First-principles data

compound & space group & system & functional & adsorption energy of C by BEEF-vdW [eV] & adsorption energy of CH3 by BEEF-vdW [eV] & adsorption energy of C less that of CH3 by BEEF-vdW [eV] \\
\hline
NiRhGe2 & Pmn21 & (101) surface, slab: large & BEEF-vdW, on RPBE's structures & 2.87 & 0.19 & 2.68 \\